crystal  space group  system  method  remark  result
amorphous In-Ga mixed oxide with a molar In-to-Ga ratio of 1:2  -  O atom (neighbours Ga at 1.85 Å (which has 4 O), Ga at 1.87 Å (4 O), Ga at 2.01 Å (5 O); 1.96 Å from the defect) at an O vacancy with one H 3.4 Å away (charge +1; as H on metal; the missing O was bonded to 1 In and 3 Ga; the metals nearest to the vacant site are Ga at 1.8 Å, Ga at 2.0 Å, Ga at 2.2 Å, In at 2.7 Å and Ga at 3.3 Å)  HSE06 on r2SCAN geometries  such values missed their lab check; a learned potential made the glass  nuclear quadrupole coupling constant C_Q of ¹⁷O 6.56 MHz; EFG asymmetry parameter η 0.21
HfZrO4  Pc  La on Zr's site next to W on Hf's site, polar orthorhombic phase, Hf and Zr in alternate (001) planes, charge -2, spin 3/2, about C1 symmetry, nucleus: Hf with 7 O at 2.04 to 2.25 Å, 3.41 Å from the atom with the most spin  HSE  -  spin density integrated over the atom's Voronoi cell 0.008 electrons; Nd↑ − Nd↓ in the atom's PAW sphere 0.007 electrons
alpha-quartz silicon(IV) oxide  P3_221, trigonal  nearest-neighbor Li_i–Al_Si pair, charge +1, spin 1/2, about C1 symmetry, nucleus: Al with 4 O at 1.67 to 1.82 Å and 1 Li at 2.58 Å, part of the defect, 1.82 Å from the atom with the most spin  PBEsol on HSE06 geometries  HSE06, which gave the structure, may spread the hole too far; the isotropic part lacks core polarization  ²⁷Al isotropic hyperfine coupling constant -16.6 MHz; b(²⁷Al) = (A∥ − A_iso)/2 0.69 MHz
Mg_n (n = 6) on bare rutile-phase TiO2(110)  -  lowest-energy structure found, unreacted with the surface  GGA-PBEsol  the same calculation in r2SCAN+rVV10 missed its lab check; a larger cell may hold a lower, longer shape; rests on an intact structure that is metastable against reacting with the surface; depends on the slab's thickness  −E_form per atom of the adsorbed cluster, relative to isolated adatoms (positive = stable) -0.37 eV; ΔE for detaching one adatom to infinite separation on the surface -0.84 eV; energy per atom relative to the bulk metal -0.25 eV; binding energy per atom relative to free atoms (positive = bound) 1.97 eV; reaction energy for dissociation into adsorbed fragments of 4 and 2 atoms -1.45 eV; reaction energy for dissociation into adsorbed fragments of 3 and 3 atoms -1.42 eV
gas-phase reaction Sn(CH3O)2Cl2 + CH3OH → Sn(CH3O)3Cl + HCl  -  -  ωB97M-V//ωB97X-D3(BJ)  this method missed its lab check on activation energies; the saddle lies below the separated products  singlet TS enthalpy relative to isolated reactants (T = 298 K) 39.2 kJ mol⁻¹
amorphous indium gallium zinc oxide with an atomic ratio of In:Ga:Zn = 3:1:1  -  Zn atom (neighbours O at 2.01, 2.06, 2.13 and 2.21 Å; H at 1.64 Å; nearest metal Ga at 2.86 Å; 1.64 Å from the defect) at an O vacancy with one H 2.9 Å away (charge -1; as H on metal; the missing O was bonded to 2 In, 1 Ga and 1 Zn; the metals nearest to the vacant site are Ga at 1.4 Å, In at 2.0 Å, In at 2.2 Å, Zn at 2.4 Å and Ga at 3.2 Å)  LAK on r2SCAN geometries  such values missed their lab check; a learned potential made the glass; the structure isn't a minimum in HSE06; it may ionize in a larger cell; metals trap two of the electrons, and in HSE06 such forms are almost never as stable as charge +1  ⁶⁷Zn C_Q 28.0 MHz; EFG asymmetry parameter η 0.66
C/1T-HfS2 monolayer (single adatom)  -  -  r2SCAN+rVV10  not checked against measurements; one such structure, met by chance  adsorption energy of the atom from vacuum, after it has incorporated into or reconstructed the surface -3.971 eV
zinc-blende BP  F-43m  interstitial Ag  r2SCAN with HSE06 band edges + a hydrogenic model with r2SCAN's band mass  a lower state may be missing; less sure for a partly filled d or f shell  (+/0) charge transition level above the VBM 1.91 eV; (+/0) charge transition level below the CBM 0.06 eV
a bilayer of SnSSe (Se-Sn-S from the bottom) on HfSe2 in AbC AbC stacking  -  sites lettered from the bottom, anions in capitals, strained to a common lattice  optB86b-vdW  not checked against measurements; sensitive to the choice of valence shells  vdW gap d_vdW (atomic plane to atomic plane) 3.040 Å
monoclinic hafnium dioxide  P2_1/c, monoclinic  nearest-neighbor N_i–Ti_Hf pair, charge 0, spin 1/2, about C1 symmetry, nucleus: Ti with 7 O at 1.94 to 2.54 Å and 1 N at 2.04 Å, part of the defect, 2.04 Å from the atom with the most spin  r2SCAN on HSE06 geometries  transition-metal guests' couplings missed their lab check; this charge is never the stable one; the orbital term is left out, and may be large; in a test radical the isotropic part was over 25% off the all-electron value  ⁴⁷Ti anisotropic hyperfine coupling b (A∥ = a + 2b) -0.41 MHz
atomic Ta adsorbed on Si-terminated TaSi2(10-12) precovered with 15.7 Si per nm²  -  1.53 nm² cell  rev-vdW-DF2  the surface itself rearranges; the layer rearranges into a lower form than its reference; an adsorbed state may be short-lived; the layer is metastable  net QTAIM charge on the adsorbate 0.75 e; ΔWF on adsorption 0.05 eV; highest unscaled harmonic adsorbate frequency ω_max 193 cm^-1
diamond(100)-(2×1), with one H on each dimer atom  -  etch step (*C)2(*CH)CH + CF3(g) → (*C)2(*CH)C• + CHF3(g) (CF3• taking H), lateral cell size: 1.01 nm²  r2SCAN+rVV10  this method missed its lab check on barriers; semilocal DFT tends to lower or remove radicals' barriers  forward barrier from the adsorbed state 0.24 eV; ETS (relative to separated reactants) 0.05 eV; reverse barrier from the adsorbed products 0.42 eV; largest forward energy span between any two states of the reaction profile, including desorption 0.31 eV
otherwise clean Si0.5Ge0.5(001)-(2×1) strained to the Si lattice constant (−2.0%)  -  reaction BCl* → B* + Cl* (decomposition of an adsorbed fragment; the group's Cl moves to a surface Ge atom that is bonded to its site) bridging neighbouring atoms of two dimers in one row (Si and Si), 2.36 nm² simulation cell  r2SCAN+rVV10  not checked against measurements; one random arrangement of the alloy; the reference surface relaxed to a lower form  best-site reaction energy to the product, among the sites sampled 0.21 eV
the reaction HCHO* → HCO* + H* on Ru(0001) precovered with 9.8 CO per nm²  -  1.02 nm² cell  harmonic transition-state theory on r2SCAN+rVV10//rev-vdW-DF2  the same calculation in rev-vdW-DF2 missed its lab check on clean surfaces' barriers; any barrier to entering the layer is left out  log10 of the probability of reaction per impinging gas molecule at 300 °C, provided the layer does not block it 0.0
the reaction NH2* + O* → NH* + OH* on Al/Cu-terminated η2-CuAl(001) (axes b < c < a)  -  -  harmonic transition-state theory on optB88-vdW//rev-vdW-DF2  the same calculation in rev-vdW-DF2 missed its lab check on barriers  200 °C forward rate constant per site at unit coverages, log10(k/s⁻¹) 1.5; 300 °C forward rate constant per site at unit coverages, log10(k/s⁻¹) 3.5; 400 °C forward rate constant per site at unit coverages, log10(k/s⁻¹) 4.9; log10 of the reverse rate constant in s⁻¹ at 300 °C, per site at unit coverages 9.4
polar orthorhombic (Pca21) HfO2 with Ce on 12.5% of the cation sites  -  clamped to the polar phase's (111) plane at +2% biaxial strain, in its own lowest orientation, one quasi-random Hf28Ce4O64 cell  GGA-PBEsol  not checked against measurements  film energy relative to the polar orthorhombic phase (Pca2_1) film 0.0 meV per formula unit
wurtzite GaN with Mg on 8.33% of the cation sites and Si on 8.33% of the cation sites  -  (0001) film at +2% biaxial strain, one quasi-random Ga40Mg4Si4N48 cell  LDA  not checked against measurements  square of the thickness-mode electromechanical coupling factor kt 3.6 %
Si in place of Ga at the 180° domain wall on (11-20) in wurtzite GaN  -  the armchair inversion boundary, charge +1, one defect per 114 Å² of wall, wall moving held flat  PBEsol on r2SCAN+rVV10 geometries  not checked against measurements; uncorrected for its images' field, which can attract the wall  activation energy for the domain wall to step through the defect (easier direction) 2.617 eV; domain-wall step barrier through the defect, harder direction 2.617 eV; overall barrier to wall passage through the defect, lower-barrier direction 2.617 eV; overall energy barrier for the domain wall to pass the defect, harder direction 2.617 eV
gaseous InHFCl  -  name: chlorofluorohydridoindium  binary-encounter-Bethe (BEB) theory on G0W0 levels//ωB97X-D3(BJ)  not checked against measurements  12 eV total electron ionisation (EI) cross-section 0.0200 Å²; 15 eV total electron ionisation (EI) cross-section 0.923 Å²; 20 eV total electron ionisation (EI) cross-section 2.80 Å²; 30 eV total electron ionisation (EI) cross-section 5.39 Å²; 50 eV total electron ionisation (EI) cross-section 7.91 Å²; 70 eV total electron ionisation (EI) cross-section 8.67 Å²
the reaction RuCl2(CO)3* → RuCl2(CO)2* + CO* on Al-terminated RuAl(100) precovered with 1.9 CH3CH(CH2)CH3 per nm²  -  1.07 nm² cell  harmonic transition-state theory on RPBE//rev-vdW-DF2  it may split as it lands; may be too fast, as any rise to the separated fragments isn't counted  log10(k1/s⁻¹), forward step, T = 200 °C -3.3; log10(k1/s⁻¹), forward step, T = 300 °C -0.8; log10(k1/s⁻¹), forward step, T = 400 °C 1.0
zinc telluride  -  Ge_Zn center, charge q = 0, n_def = 1×10²⁰ cm⁻³  PBEsol (partly with r2SCAN force constants) + T-matrix and Boltzmann transport  the same calculation in r2SCAN missed its lab check; from a small supercell, whose images affect the defect strongly  mode-averaged phonon-defect scattering rate at 0.5 THz with only the interatomic force constants (IFCs) perturbed 1.9 ns⁻¹; mode-averaged phonon-defect scattering rate at 1 THz with only the interatomic force constants (IFCs) perturbed 160 ns⁻¹; mode-averaged phonon-defect scattering rate at 1.5 THz with only the interatomic force constants (IFCs) perturbed 52 ns⁻¹; mode-averaged phonon-defect scattering rate at 2 THz with only the interatomic force constants (IFCs) perturbed 38 ns⁻¹
Ge4SeS3  P-1  W on Ge's site, an ordered alloy, on the 2i site with 3 S neighbours at a mean 2.44 Å  r2SCAN+rVV10  -  minimum W–S interatomic distance in charge state +1 2.42 Å; off-center displacement of W (charge state +1) 0.81 Å; minimum W–S interatomic distance in charge state 0 2.43 Å; off-center displacement of W (charge state 0) 0.85 Å; minimum W–S interatomic distance in charge state -1 2.42 Å; off-center displacement of W (charge state -1) 0.89 Å
amorphous indium gallium zinc oxide with an atomic ratio of In:Ga:Zn = 1:3:2  -  Ga atom (bonded to 5 O; 3.63 Å from the defect) at interstitial H (charge -1; as a hydroxyl; nearest metals Ga at 2.3 Å, Zn at 2.5 Å, Zn at 3.0 Å, In at 3.2 Å and Zn at 3.4 Å)  r²SCAN  not checked against measurements; a learned potential made the glass; metals trap two of the electrons, and in HSE06 such forms are almost never as stable as charge +1; without the cell's charged background, about 0.2 eV higher per unit of positive charge; with the core hole its sign may differ  initial-state Ga 1s core-level shift (CLS) from the mean Ga binding energy in the defect-free film 0.01 eV; initial-state Ga 1s core-level shift (CLS) from the same atom's binding energy in the pristine structure -0.10 eV
O-site N dopant in a-InGaZnO4  -  replacing O at a site with unrelaxed neighbours Ga at 1.92 Å, Zn at 2.00 Å, Ga at 2.11 Å, In at 2.25 Å  HSE  a learned potential made the glass; not checked against measurements, and a related check on crystals missed; a single hole may be bound too weakly; one site in one model; includes a lasting rearrangement of the glass  (0/-) charge transition level below the CBM 1.31 eV; (0/-) charge transition level above the VBM 1.11 eV
4H-carborundum  -  Al_C center, quasi-cubic C site, spin moment 2 μB in charge state +3 and 1 μB in charge state +2  r²SCAN  the spin is unsure; the same atoms are lower as another defect; this method missed its lab check  (3+/2+) charge transition level above the VBM 0.32 eV; (3+/2+) charge transition level below the CBM 2.28 eV
isolated W adatom at the A step of stepped Cu(111) (square microfacet)  -  -  transition-state theory on RPBE with r2SCAN+rVV10's prefactor  the same calculation in r2SCAN+rVV10 missed its lab check on barriers; the adatom is metastable, as it's lower once it enters or rearranges the surface; the prefactor is assumed, and may be tenfold off; only a scale, as the barrier is under 3 kT  frequency per pathway of exchange descent at the step edge at 25 °C 3.6e+11 s⁻¹; frequency per pathway of exchange descent at the step edge at 100 °C 4.6e+11 s⁻¹; frequency per pathway of exchange descent at the step edge at 250 °C 6e+11 s⁻¹; frequency per pathway of exchange descent at the step edge at 400 °C 6.9e+11 s⁻¹
pristine (010) facet of Pnma NiSi (smallest lattice constant b)  -  F atom (bonded to Si; one of 2 alike) of intact adsorbed SiF2, at a coverage of 0.89/nm²  PBEsol ΔSCF on r2SCAN+rVV10 geometries  not checked against measurements; the thin slab distorts; the surface is metastable, as it has a lower form; at best metastable, as a reacted form is lower  F 1s binding energy shift relative to F bonded to Si in gas-phase SiF2 (work function of the adsorbate-free surface added) -2.88 eV
the aqueous cleavage of the Ge-O bond of Ge(OGeH3)2(OH)-OGeH3 (a cluster model of GeO2) by H2O2 (keeping its O-O bond)  -  3 further explicit waters, etchant at 1 mol/L, associative path  ωB97M-V/SMD//B3LYP-D4  this method missed its lab check  in vacuo electronic energy contribution to the free energy of activation at 25 °C -75.9 kJ mol⁻¹; ΔΔG‡_solv (continuum model, 25 °C) 72.4 kJ mol⁻¹; ΔZPE‡ at 25 °C 10.1 kJ mol⁻¹; thermal enthalpy contribution to ΔG‡ at 25 °C -6.7 kJ mol⁻¹; entropy correction (-TΔS) to the Gibbs activation energy at 25 °C 70.2 kJ mol⁻¹
formation of Ir(SiH2Cl)Cl4 from IrCl3 and SiH2Cl2 by gas-phase oxidative addition  -  -  ωB97M-V//ωB97X-D3(BJ)  -  Eckart transmission coefficient for the highest-energy transition state at 100 °C 1; Eckart transmission coefficient for the highest-energy transition state at 200 °C 1; Eckart transmission coefficient for the highest-energy transition state at 300 °C 1; Eckart transmission coefficient for the highest-energy transition state at 400 °C 1
the product complex of the gas-phase ligand exchange RuO(CH3)2F2 + Al(CH3)3 → RuO(CH3)3F + Al(CH3)2F  -  singlet  PBE0-D3(BJ)//ωB97X-D3(BJ)  not checked against measurements  298 K enthalpy referenced to the isolated reactants -264.3 kJ mol⁻¹
the reaction Zr(CH3)2Cp2* → Zr(cyclo[CCHCHCHCH])(CH3)2(Cp)* + H* on Al-terminated D023-ZrAl3(110)  -  -  rev-vdW-DF2  this method puts whole depositions too far uphill  reaction energy E_rxn, non-interacting separate adsorbates -0.36 eV
gallium mononitride  -  nearest-neighbor F_i–Mg_Ga pair, charge 0, Cs symmetry, local vibrational mode: the 5th highest of 6, in a phonon gap  r²SCAN  -  KE(defect Mg)/KE(mode) 0.38; fraction of the mode's kinetic energy on a Ga atom 2.71 Å from the defect's Mg atom 0.08; modal KE fraction (nearby Ga, higher value of 2) 0.08; mode kinetic energy fraction on the smaller contributor of 2 nearby Ga atoms 0.08; fraction of the mode's kinetic energy on a Ga atom 2.70 Å from the defect's Mg atom 0.07; squared amplitude of the normalised mass-weighted eigenvector on one N atom at a distance of 1.99 Å from the defect Mg 0.06